2H-MoS2 (P63/mmc) with Te on 2.08% of the S sites (7.7×10²⁰ cm⁻³), bulk layered crystal, periodic array of neutral dopants, at the undoped r2SCAN+rVV10 lattice, no spin-orbit coupling; r2SCAN on r2SCAN+rVV10 geometries (remark: not checked against measurements); change in VBM energy due to doping, with the host atom cores as reference: 0.008 eV; retained spectral weight at the valence band maximum (VBM): 99 %; Te-projected weight of the valence-band edge: 0.6 %; E_C(doped) − E_C(undoped) with the host cores aligned: -0.025 eV; unfolded weight at the conduction band edge E_c: 98 %; Te-projected weight of the conduction-band edge: 2.1 %
3C-SiC (F-43m) containing 3.0×10²¹ cm⁻³ of substitutional Se_C (6.25% of the C sublattice), periodic array of neutral dopants, at the undoped r2SCAN lattice, no spin-orbit coupling; HSE06 on r2SCAN geometries (remark: not checked against measurements); change in VBM energy due to doping, with the host atom cores as reference: -0.143 eV; retained spectral weight at the valence band maximum (VBM): 97 %; Se-projected weight of the valence-band edge: 8.4 %; E_C(doped) − E_C(undoped) with the host cores aligned: -0.456 eV; unfolded weight at the conduction band edge E_c: 98 %; Se-projected weight of the conduction-band edge: 4.5 %
heavily doped GaP (F-43m) with 3.12% substitution of Ga by C ([C] = 7.7×10²⁰ cm⁻³), periodic array of neutral dopants, at the undoped r2SCAN lattice, no spin-orbit coupling; TASK on r2SCAN geometries (remark: not checked against measurements); change in VBM energy due to doping, with the host atom cores as reference: -0.014 eV; retained spectral weight at the valence band maximum (VBM): 96 %; C-projected weight of the valence-band edge: 0.4 %; spin splitting at the top of the valence band (E_minority − E_majority): 0.012 eV
α-Ga₂O₃ (R-3c) doped with Hf on 3.12% of the Ga sites (1.3×10²¹ cm⁻³), periodic array of neutral dopants, at the undoped r2SCAN lattice, no spin-orbit coupling; TASK on r2SCAN geometries (remark: not checked against measurements); change in VBM energy due to doping, with the host atom cores as reference: -0.065 eV; retained spectral weight at the valence band maximum (VBM): 96 %; Hf-projected weight of the valence-band edge: 0.1 %; E_C(doped) − E_C(undoped) with the host cores aligned: 0.027 eV; unfolded weight at the conduction band edge E_c: 98 %; Hf-projected weight of the conduction-band edge: 0.6 %
GaSb (F-43m) with Mg on 6.25% of the Ga sites (1.1×10²¹ cm⁻³), periodic array of neutral dopants, at the undoped r2SCAN+rVV10 lattice, no spin-orbit coupling; DFT-r2SCAN (remark: not checked against measurements); change in VBM energy due to doping, with the host atom cores as reference: 0.086 eV; retained spectral weight at the valence band maximum (VBM): 97 %; Mg-projected weight of the valence-band edge: 0.5 %; E_C(doped) − E_C(undoped) with the host cores aligned: 0.159 eV; unfolded weight at the conduction band edge E_c: 86 %; Mg-projected weight of the conduction-band edge: 0.3 %
heavily doped BAs (F-43m) with 1.56% substitution of As by Si ([Si] = 5.7×10²⁰ cm⁻³), periodic array of neutral dopants, at the undoped r2SCAN lattice, no spin-orbit coupling; LAK on r2SCAN geometries (remark: not checked against measurements); change in VBM energy due to doping, with the host atom cores as reference: 0.076 eV; retained spectral weight at the valence band maximum (VBM): 97 %; Si-projected weight of the valence-band edge: 1.7 %; E_C(doped) − E_C(undoped) with the host cores aligned: 0.035 eV; unfolded weight at the conduction band edge E_c: 99 %; Si-projected weight of the conduction-band edge: 0.4 %
AlP (F-43m) with a substitutional cadmium concentration of 1.5×10²¹ cm⁻³ (6.25% of the aluminum sublattice), periodic array of neutral dopants, at the undoped r2SCAN lattice, no spin-orbit coupling; HSE06 on r2SCAN geometries (remark: not checked against measurements); change in VBM energy due to doping, with the host atom cores as reference: 0.238 eV; retained spectral weight at the valence band maximum (VBM): 79 %; Cd-projected weight of the valence-band edge: 6.8 %; E_C(doped) − E_C(undoped) with the host cores aligned: 0.105 eV; unfolded weight at the conduction band edge E_c: 97 %; Cd-projected weight of the conduction-band edge: 3.3 %
MgZnO₂, Pmc2₁ phase, with 6.25% of Zn replaced by W (1.3 × 10^21 cm^-3), ordered alloy, periodic array of neutral dopants, at the undoped r2SCAN lattice, site symmetry 1, no spin-orbit coupling; HSE06 on r2SCAN geometries (remark: not checked against measurements; another form is close in energy, and other methods may prefer it); change in VBM energy due to doping, with the host atom cores as reference: -0.066 eV; retained spectral weight at the valence band maximum (VBM): 83 %; W-projected weight of the valence-band edge: 0.1 %; spin splitting at the top of the valence band (E_minority − E_majority): 0.004 eV